Q: What does r2SCAN+rVV10 give for non-crystalline Lu₁₇.₂Zr₁₆.₁Ta₂.₅O₆₄.₂ (remark: a learned potential made the glass; this method failed its lab check; its conductivities tend to be low)?
A: The Allen-Feldman thermal conductivity at 300 K is 0.780 W/(m K) and the thermal diffusivity at 300 K is 0.324 mm²/s.